Crystal  Theory  Remark  Result
a single Au adatom on Cu(100)  RPBE  the same calculation in r2SCAN+rVV10 missed its lab check on barriers  adatom migration barrier for hopping in the most favourable direction 0.466 eV; barrier for replacement of a surface-layer atom by the adatom (exchange process) 0.836 eV
a single O adatom on Ru(0001)  PBEsol  the same calculation in r2SCAN+rVV10 missed its lab check on barriers  adatom migration barrier for hopping in the most favourable direction 0.724 eV